Calculated properties

Formula, Symmetry, System, Method, Remark, Result
Ba2FePbO6, Fm-3m, external pressure of 6 GPa, r2SCAN, not the ground state, N(E) within ~0.2 eV of EF 0.119 states/eV per atom; spin polarization near the Fermi level 77.56 %; maximum local spin moment 3.290 Bohr magnetons
Ca2Pt2GaSn3, Cm, at 1 GPa, r2SCAN, -, N(E) within ~0.2 eV of EF 0.291 states/eV per atom
ordered Mo0.75W0.25Te2, Imm2, -0.8% uniaxial strain parallel to [100], LDA, -, mh* (harmonic average over directions) 1.412 m₀; E_strain 0.667 meV/atom; longitudinal stress in uniaxial tension (+) or compression (−) -1.103 GPa
MnCoFe2Ni2, P2/m, -, PET-OMat-S (machine-learned potential), -, mean atomic volume 11.0 Å³ per atom
PbCd2SeTe2, P3m1, -, MS2, -, theoretical minimum direct band gap 1.239 eV
Ca2IrBiO6, R-3, -, PBEsol, without LO-TO splitting, top zone-centre optical mode 611 1/cm
AgCuSeO4, I-4, fixed AgCuSO4 cell, PBEsol, -, theoretical band gap Eg 0.00 eV
Na2TlInBr4, P-1, -, PBEsol, -, formation energy from the elements -1.21 eV per atom
TiCoNiAl, P42/mmc, -, EAM (force field), -, mean atomic volume 13.9 Å³ per atom
CaNi2Pd2Ga6, Amm2, -, PBEsol, -, mean atomic volume 15.6 Å³ per atom
Ba2RuBiO6, Fm-3m, -, PBEsol, not the ground state; doubtful: the gap is so narrow that the bands may be inverted, effective mass of electrons 1.43 m₀
CoPt2Ni8, C2/m, under biaxial strain of +1% in the (010) plane, LDA, -, net magnetization 0.64 Bohr magnetons per atom
Pd10Au2SeS, I4/mmm, +1% uniaxial strain parallel to [001], PET-OMat-S (machine-learned potential), -, mean atomic volume 16.3 Å³ per atom
Pb2SeS3, Cmmm, -, r2SCAN, -, formation energy from the elements -0.41 eV per atom
Nb6FeSb2, P-62m, -, HSE06, without LO-TO splitting, top zone-centre optical mode 257 1/cm
Na2BeGeP2, P3m1, -, LDA, -, mean atomic volume 18.7 Å³ per atom
Na3PuO4, Fmmm, +1.2% biaxial strain in the (001) plane, PBEsol, -, lowest q = 0 optical phonon frequency ν_opt (minus sign if imaginary) 30.64 1/cm
HfTa3O6, R-3, -, HSE06, -, theoretical band gap Eg 2.08 eV
TaMo, Fd-3m, -, PET-OMat-S (machine-learned potential), -, mean atomic volume 16.9 Å³ per atom
MgRhCuZn, Pmmm, -, AM05, doubtful: it includes the strain energy of another functional's geometry, formation energy from the elements -0.29 eV per atom
Sc5Mn4Pd, P4/mmm, -, r2SCAN, -, D_calc 4.767 g/cc; ⟨dNN⟩ 2.910 Å; lattice parameter a 3.377 Å; lattice constant c 16.83 Å; avg. NN distance at the Mn site (8 neighbors) 2.933 Å
K2LiP, Cmcm, -, PET-MAD-S 1.6 (machine-learned potential), -, G_VRH 8.39 GPa; Hill Young's modulus EH 21.98 GPa; νH 0.310; polycrystalline P-wave velocity 4.234 km/s; transverse acoustic velocity vT in polycrystalline form 2.220 km/s; ΘD (elastic) 242.5 K
red oxygen (O), -, external pressure of 6 GPa, r2SCAN+D3(BJ), -, mean atomic volume 9.5 Å³ per atom
Sn3O4, P21/c, "uniaxial ε_[001] = +1.5%, ε⊥ = 0", r2SCAN+rVV10, -, ⟨dNN⟩ 2.076 Å; minimum distance from O to its nearest neighbors 2.075 Å; d_max from O to its first coordination shell 2.122 Å